Calculated properties

* the reaction cyclo[CH2CH2CH2CH2CH2CH2]* → cyclo[CH2CH2CH2CH2CH2CH]* + H* on Ru(10-15): harmonic transition-state theory on RPBE//rev-vdW-DF2 (remark: the reactant is unbound in this method, so this means little) lg(k$_{fwd}$/s⁻¹) at 200 °C 6.5, lg(k$_{fwd}$/s⁻¹) at 300 °C 7.5, lg(k$_{fwd}$/s⁻¹) at 400 °C 8.3
* reaction MoO2(CH3C(O)CC(CH3)O)(acac)* → MoO2(acac)* + CH3C(O)CC(CH3)O* on Mo(110), acac: acetylacetonate: harmonic transition-state theory on rev-vdW-DF2 (remark: this method missed its lab check on barriers; close to its periodic image, so may depend on the cell's size; the barrier may be too low, as DFT didn't follow the whole path; the barrier may be far too high, as the path may not begin at the reactant's lowest pose) lg(k$_{fwd}$/s⁻¹) at 200 °C 6.0, lg(k$_{fwd}$/s⁻¹) at 300 °C 7.3, lg(k$_{fwd}$/s⁻¹) at 400 °C 8.2
* loss of one Cl atom from adsorbed SiClF to the surface, forming SiF* and Cl*, on Si-terminated WSi$_2$(112) in the tetragonal phase: harmonic transition-state theory on rev-vdW-DF2 (remark: this method missed its lab check on barriers) lg(k$_{fwd}$/s⁻¹) at 200 °C 9.3, lg(k$_{fwd}$/s⁻¹) at 300 °C 9.8, lg(k$_{fwd}$/s⁻¹) at 400 °C 10.2
* reaction HCl* + O* → OH* + Cl* on Ru/Si-terminated CsCl-type RuSi(110): harmonic transition-state theory on optB88-vdW//rev-vdW-DF2 (remark: the same calculation in rev-vdW-DF2 missed its lab check on barriers) base-10 logarithm of the per-site forward rate constant in s⁻¹ at 200 °C and unit coverages 11.4, base-10 logarithm of the per-site forward rate constant in s⁻¹ at 300 °C and unit coverages 11.5, base-10 logarithm of the per-site forward rate constant in s⁻¹ at 400 °C and unit coverages 11.5, log10(k$_{rev}$/s⁻¹) at 300 °C, per site at unit coverages 5.2
* reaction AlH2(Cp)* → AlH(Cp)* + H* on Al-terminated RuAl(100): harmonic transition-state theory on RPBE//rev-vdW-DF2 (remark: the saddle has no imaginary mode on a rigid slab) lg(k$_{fwd}$/s⁻¹) at 200 °C 3.9, lg(k$_{fwd}$/s⁻¹) at 300 °C 5.5, lg(k$_{fwd}$/s⁻¹) at 400 °C 6.6, log10(k$_{rev}$/s⁻¹) at 300 °C, per site at unit coverages 10.6, log10 of the reactive sticking coefficient at 300 °C -0.1
* elementary step CCHCH$_2$CHCCH$_2$CH$_2$CO* + * → CCHCH$_2$CHCCHCH$_2$CO* + H* on Ir(111): harmonic transition-state theory on optB88-vdW//rev-vdW-DF2 (remark: the same calculation in rev-vdW-DF2 missed its lab check on barriers) lg(k$_{fwd}$/s⁻¹) at 200 °C 3.2, lg(k$_{fwd}$/s⁻¹) at 300 °C 5.0, lg(k$_{fwd}$/s⁻¹) at 400 °C 6.2, log10(k$_{rev}$/s⁻¹) at 300 °C, per site at unit coverages 3.7
* the reaction acac* + H2O* → Hacac* + OH* on Rh(211), Hacac: acetylacetone (enol), acac: acetylacetonate: harmonic transition-state theory on r²SCAN+rVV10//rev-vdW-DF2 (remark: the same calculation in rev-vdW-DF2 missed its lab check on barriers; the slab's lower magnetic state isn't used) base-10 logarithm of the per-site forward rate constant in s⁻¹ at 200 °C and unit coverages 9.2, base-10 logarithm of the per-site forward rate constant in s⁻¹ at 300 °C and unit coverages 9.6, base-10 logarithm of the per-site forward rate constant in s⁻¹ at 400 °C and unit coverages 9.9, log10(k$_{rev}$/s⁻¹) at 300 °C, per site at unit coverages 9.3
* F atom transfer from adsorbed SiCl$_2$F to the Si-terminated C54-TiSi$_2$(111) surface, leaving SiCl$_2$*: harmonic transition-state theory on r²SCAN+rVV10//rev-vdW-DF2 (remark: the same calculation in rev-vdW-DF2 missed its lab check on barriers) lg(k$_{fwd}$/s⁻¹) at 200 °C 7.4, lg(k$_{fwd}$/s⁻¹) at 300 °C 8.3, lg(k$_{fwd}$/s⁻¹) at 400 °C 9.0, log10(k$_{rev}$/s⁻¹) at 300 °C, per site at unit coverages 11.3
* reaction Hf(N(CH3)2)4* → Hf(CH3NCH2)(N(CH3)2)3* + H* on Hf/N-terminated HfN(100): harmonic transition-state theory on r²SCAN+rVV10//rev-vdW-DF2 (remark: the same calculation in rev-vdW-DF2 missed its lab check on barriers; the program warned about an electronic state; the barrier may be too low, as DFT didn't follow the whole path) lg(k$_{fwd}$/s⁻¹) at 200 °C 10.6, lg(k$_{fwd}$/s⁻¹) at 300 °C 10.9, lg(k$_{fwd}$/s⁻¹) at 400 °C 11.1, log10(k$_{rev}$/s⁻¹) at 300 °C, per site at unit coverages 0.8, log10 of the reactive sticking coefficient at 300 °C 0.0
* dissociation of adsorbed Al(N(CH$_3$)$_2$)Cl into adsorbed AlCl and N(CH$_3$)$_2$ on Al-terminated Al$_3$Ta(110): harmonic transition-state theory on optB88-vdW//rev-vdW-DF2 (remark: the same calculation in rev-vdW-DF2 missed its lab check on barriers) lg(k$_{fwd}$/s⁻¹) at 200 °C 1.5, lg(k$_{fwd}$/s⁻¹) at 300 °C 3.6, lg(k$_{fwd}$/s⁻¹) at 400 °C 5.1, log10(k$_{rev}$/s⁻¹) at 300 °C, per site at unit coverages 9.2
* elementary step Al(C$_2$H$_5$)$_3$* → Al(C$_2$H$_5$)$_2$* + C$_2$H$_5$* on NiAl(110) with mixed Al/Ni termination: harmonic transition-state theory on r²SCAN+rVV10//rev-vdW-DF2 (remark: the same calculation in rev-vdW-DF2 missed its lab check on barriers) lg(k$_{fwd}$/s⁻¹) at 200 °C 11.3, lg(k$_{fwd}$/s⁻¹) at 300 °C 11.7, lg(k$_{fwd}$/s⁻¹) at 400 °C 11.9, log10(k$_{rev}$/s⁻¹) at 300 °C, per site at unit coverages 9.6, log10 of the reactive sticking coefficient at 300 °C 0.0
* PF$_2$(ads) → PF(ads) + F(ads) on Ni-terminated δ-Ni$_2$Si(100) (axes b < a < c): harmonic transition-state theory on RPBE//rev-vdW-DF2 lg(k$_{fwd}$/s⁻¹) at 200 °C 1.8, lg(k$_{fwd}$/s⁻¹) at 300 °C 3.7, lg(k$_{fwd}$/s⁻¹) at 400 °C 5.0, log10(k$_{rev}$/s⁻¹) at 300 °C, per site at unit coverages 2.3
* the reaction CH3CHCH* → CH3CCH* + H* on N-terminated ε-TaN(10-11): harmonic transition-state theory on r²SCAN+rVV10//rev-vdW-DF2 (remark: the same calculation in rev-vdW-DF2 missed its lab check on barriers) lg(k$_{fwd}$/s⁻¹) at 200 °C 8.4, lg(k$_{fwd}$/s⁻¹) at 300 °C 9.3, lg(k$_{fwd}$/s⁻¹) at 400 °C 10.0, log10(k$_{rev}$/s⁻¹) at 300 °C, per site at unit coverages 1.2
* SiHF$_3$(ads) → SiHF$_2$(ads) + F(ads) on Si-terminated PtSi(011) (axes b < a < c): harmonic transition-state theory on rev-vdW-DF2 (remark: this method missed its lab check on barriers) lg(k$_{fwd}$/s⁻¹) at 200 °C 3.4, lg(k$_{fwd}$/s⁻¹) at 300 °C 4.8, lg(k$_{fwd}$/s⁻¹) at 400 °C 5.8, log10(k$_{rev}$/s⁻¹) at 300 °C, per site at unit coverages -3.0, log10 of the reactive sticking coefficient at 300 °C -8.7
* the reaction SiHBr3* → SiHBr2* + Br* on Si-terminated tetragonal MoSi2(112): harmonic transition-state theory on rev-vdW-DF2 (remark: this method missed its lab check on barriers) lg(k$_{fwd}$/s⁻¹) at 200 °C 9.0, lg(k$_{fwd}$/s⁻¹) at 300 °C 9.7, lg(k$_{fwd}$/s⁻¹) at 400 °C 10.1, log10(k$_{rev}$/s⁻¹) at 300 °C, per site at unit coverages -3.1, log10 of the reactive sticking coefficient at 300 °C -3.1
* the reaction Me-amd* → CH3CNCH3* + CH3N* on Si-terminated IrSi(011) (axes b < a < c), Me-amd: N,N'-dimethylacetamidinate: harmonic transition-state theory on optB88-vdW//rev-vdW-DF2 (remark: the same calculation in rev-vdW-DF2 missed its lab check on barriers) lg(k$_{fwd}$/s⁻¹) at 200 °C 2.0, lg(k$_{fwd}$/s⁻¹) at 300 °C 3.9, lg(k$_{fwd}$/s⁻¹) at 400 °C 5.2, log10(k$_{rev}$/s⁻¹) at 300 °C, per site at unit coverages 8.6